DFT results

DFT-r2SCAN predicts that monoclinic Zr2Ni7(130) surface (space group C2/m) (no spin) has a surface formation energy of 2.36 J/m2.
DFT-r2SCAN gives monoclinic Na3BiNi2O6 (space group C2/m) a magnetization M of 0.00 μB/atom.